{"formula": "Al2TeO6", "sg": "R3", "xc": "r2SCAN meta-GGA", "shear modulus [GPa]": 109, "Young's modulus [GPa]": 268}
{"formula": "HfSiS", "sg": "P4/nmm", "xc": "r2SCAN meta-GGA", "shear modulus [GPa]": 99, "Young's modulus [GPa]": 240}
{"formula": "TbMgCu", "sg": "No. 189", "xc": "DFT (PBE)", "shear modulus [GPa]": 19, "Young's modulus [GPa]": 53}
{"formula": "Ta2WB2P2", "sg": "No. 194", "xc": "r2SCAN meta-GGA", "shear modulus [GPa]": 173.1, "Young's modulus [GPa]": 425}
{"formula": "Nd4Zn3Al", "sg": "No. 229", "xc": "r2SCAN meta-GGA", "shear modulus [GPa]": 30, "Young's modulus [GPa]": 75}
{"formula": "CaSi5P5F2", "sg": "No. 160", "xc": "r2SCAN+rVV10", "shear modulus [GPa]": 30, "Young's modulus [GPa]": 74}
{"formula": "SrWMoO7", "sg": "No. 39", "xc": "r2SCAN meta-GGA", "shear modulus [GPa]": 15, "Young's modulus [GPa]": 37}
{"formula": "Nb2Ru5SnB2", "sg": "No. 127", "xc": "DFT (PBE)", "shear modulus [GPa]": 131, "Young's modulus [GPa]": 335}
{"formula": "PbF3", "sg": "No. 132", "xc": "r2SCAN meta-GGA", "shear modulus [GPa]": 8, "Young's modulus [GPa]": 22}
{"formula": "AlCr2O5", "sg": "No. 15", "xc": "DFT (PBE)", "shear modulus [GPa]": 112, "Young's modulus [GPa]": 283}
{"formula": "U2O3Cl4", "sg": "No. 12", "xc": "r2SCAN+rVV10", "shear modulus [GPa]": 19, "Young's modulus [GPa]": 47}
{"formula": "Be3Sc2O3(BO3)2", "sg": "No. 143", "xc": "r2SCAN meta-GGA", "shear modulus [GPa]": 73, "Young's modulus [GPa]": 190}
{"formula": "NaInCl2F2", "sg": "No. 13", "xc": "r2SCAN+rVV10", "shear modulus [GPa]": 12, "Young's modulus [GPa]": 33}
{"formula": "AcB2Cl", "sg": "No. 71", "xc": "r2SCAN+rVV10", "shear modulus [GPa]": 48.6, "Young's modulus [GPa]": 123}
{"formula": "Sr2LaTaO6", "sg": "No. 14", "xc": "r2SCAN meta-GGA", "shear modulus [GPa]": 59, "Young's modulus [GPa]": 155}
{"formula": "Fe3Ni5Si6B2", "sg": "No. 1", "xc": "r2SCAN meta-GGA", "shear modulus [GPa]": 112, "Young's modulus [GPa]": 288}